1. CuGaSiSe4 in #82, Cd-for-Ga substitution (Cd_Ga), 1 in 5: PBEsol+D3(BJ) theoretical widest gap in the density of states around EF 1.390 eV, theoretical E_LUMO − E_HOMO 0.000 eV
2. Li2AgMnCl6 in #1: MGGAC theoretical widest gap in the density of states around EF 1.813 eV, theoretical E_LUMO − E_HOMO 0.000 eV